DFT results

At the r2SCAN on r2SCAN+rVV10 geometries level, a surface Y atom (bonded to 4 O and 2 F; 0.9 Å below the surface's top heavy atom) of fluorinated bixbyite Y2O3(111), with 9.3 F per nm² (remark: one of several forms of this termination) shows a Q_Bader of Y (ground state) of 2.27 e and a Bader charge of Y with the core hole (hole charge included) of 2.60 e.
At the r²SCAN level, amorphous Si₃N₄ with one added Y atom (charge +1, mean over cells' lowest sites) (remark: a learned potential made the glass; the guest binds to a flaw of the glass in some cells) shows a Bader charge on the Y atom of 2.05 e and a spin moment of the whole cell (N↑ − N↓) of 0 Bohr magnetons.
According to r²SCAN, yttrium replacing gallium at the intrinsic stacking fault on the (111) plane in cubic GaSb in F-43m (charge 0) has an yttrium Bader net charge at the nearest site to the fault plane of 1.71 e, a shortest interatomic distance from Y at the site adjacent to the fault plane (closest site) of 2.933 Å, a QTAIM charge of Y at a site remote from the fault of 1.71 e, a nearest-neighbor distance of Y far from the fault of 2.929 Å and a defect relaxation volume away from the fault, in the bulk-like region of 26.2 Å³.
According to r2SCAN+rVV10, one Y atom on free-standing monolayer 1T-SnS2 with one S vacancy in the upper face (where it lands from below) has a Bader charge on the Y atom of 1.82 e, a Hirshfeld magnetic moment of Y of 0.05 Bohr magnetons, a spin moment of the whole cell (N↑ − N↓) of 1 Bohr magnetons, a r_min(Y–S) of 2.52 Å and a r_min(Y–Sn) of 3.03 Å.
At the r2SCAN+rVV10 level, lone yttrium atom on a free-standing one-layer h-BN membrane with a 21.8° pentagon/heptagon tilt grain boundary of the B-B bonded type (where it lands from below) shows a Bader charge on the Y atom of 1.04 e, a Hirshfeld magnetic moment of Y of 0.86 Bohr magnetons, a spin moment of the whole cell (N↑ − N↓) of 1 Bohr magnetons, a r_min(Y–B) of 2.38 Å and a r_min(Y–N) of 2.59 Å.
According to r²SCAN, Y on Al's site at the I2 stacking fault on (0001) in AlN in P63mc (charge 0) has an yttrium Bader net charge at the nearest site to the fault plane of 1.95 e, a shortest interatomic distance from Y at the site adjacent to the fault plane (closest site) of 2.159 Å, a QTAIM charge of Y at a site remote from the fault of 1.97 e, a nearest-neighbor distance of Y far from the fault of 2.159 Å and a defect relaxation volume away from the fault, in the bulk-like region of 12.8 Å³.
According to rev-vdW-DF2, Y adatom on free-standing 1L 1H-TaS₂ with one top-face S atom exchanged for O (where it lands from below) has a Bader charge on the Y atom of 1.76 e, a Hirshfeld magnetic moment of Y of 0.00 Bohr magnetons, a spin moment of the whole cell (N↑ − N↓) of 0 Bohr magnetons, a r_min(Y–S) of 2.46 Å and a r_min(Y–Ta) of 3.43 Å.
At the r2SCAN+rVV10 level, Y adatom on free-standing 1L 1H-WS₂ with a WS6 nanopore (one W and all six S bonded to it absent) (where it lands) shows a Bader charge on the Y atom of 1.69 e, a Hirshfeld magnetic moment of Y of 0.02 Bohr magnetons, a spin moment of the whole cell (N↑ − N↓) of 1 Bohr magnetons and a r_min(Y–W) of 3.23 Å.
At the r²SCAN level, Y substituting for Ta in amorphous Ta₂N (mean over sites) (remark: a learned potential made the glass) shows a Bader charge on the Y atom of 1.58 e, a QTAIM atomic volume of Y of 13.0 Å³, an atomic magnetic moment of Y of 0.0 Bohr magnetons and a nearest-neighbour distance from Y of 2.26 Å.
According to r2SCAN+rVV10, one Y atom on defect-free freestanding single-layer 1H-MoSe₂ (where it lands) has a Bader charge on the Y atom of 1.16 e, a Hirshfeld magnetic moment of Y of 1.29 Bohr magnetons, a spin moment of the whole cell (N↑ − N↓) of 3 Bohr magnetons, a r_min(Y–Se) of 2.75 Å and a r_min(Y–Mo) of 3.58 Å.
According to r2SCAN+rVV10, one Y atom on free-standing monolayer 1H-MoS₂ with O substituting both S atoms of one column (where it lands) has a Bader charge on the Y atom of 1.86 e, a Hirshfeld magnetic moment of Y of 0.02 Bohr magnetons, a spin moment of the whole cell (N↑ − N↓) of 1 Bohr magnetons, a r_min(Y–O) of 1.96 Å, a r_min(Y–S) of 2.59 Å and a r_min(Y–Mo) of 2.95 Å.
At the r2SCAN+rVV10 level, one Y atom on free-standing graphene with a single C vacancy (where it lands) shows a Bader charge on the Y atom of 1.64 e and a r_min(Y–C) of 2.19 Å.
According to r²SCAN, Y_In at the (0001) I2 stacking fault in hexagonal InN in P6₃mc (charge 0) has an yttrium Bader net charge at the nearest site to the fault plane of 2.01 e, a shortest interatomic distance from Y at the site adjacent to the fault plane (closest site) of 2.236 Å, a QTAIM charge of Y at a site remote from the fault of 2.02 e, a nearest-neighbor distance of Y far from the fault of 2.236 Å and a defect relaxation volume away from the fault, in the bulk-like region of 4.9 Å³.
According to r2SCAN+rVV10, single Y adatom on a free-standing pristine 1T-PtSe₂ monolayer (where it lands) has a Bader charge on the Y atom of 1.83 e, a Hirshfeld magnetic moment of Y of 0.02 Bohr magnetons, a spin moment of the whole cell (N↑ − N↓) of 1 Bohr magnetons, a r_min(Y–Se) of 2.64 Å and a r_min(Y–Pt) of 2.80 Å.
According to r²SCAN, amorphous Si₄O₅N₂ with one added Y atom (charge 0, mean over cells' lowest sites) (remark: a learned potential made the glass; an electronic state is unsure) has a Bader charge on the Y atom of 1.66 e and a spin moment of the whole cell (N↑ − N↓) of 1 Bohr magnetons.
According to r²SCAN, an extra Y atom in amorphous InGaZnO4 (charge +3, mean over cells' lowest sites) (remark: a learned potential made the glass) has a Bader charge on the Y atom of 2.28 e and a spin moment of the whole cell (N↑ − N↓) of 0 Bohr magnetons.
At the r²SCAN level, the Hᵢ–Y(Ti) center in anatase (O₂Ti) (charge 0, atom: Y with 6 O at 2.11 to 2.29 Å, part of the defect) shows a QTAIM atomic charge of Y in the ground state of 2.23 e.
At the r2SCAN+rVV10 level, lone yttrium atom on a free-standing one-layer GaS membrane with one missing S atom in the top face (where it lands from below) shows a Bader charge on the Y atom of 1.76 e, a Hirshfeld magnetic moment of Y of 0.02 Bohr magnetons, a spin moment of the whole cell (N↑ − N↓) of 1 Bohr magnetons, a r_min(Y–S) of 2.56 Å and a r_min(Y–Ga) of 2.71 Å.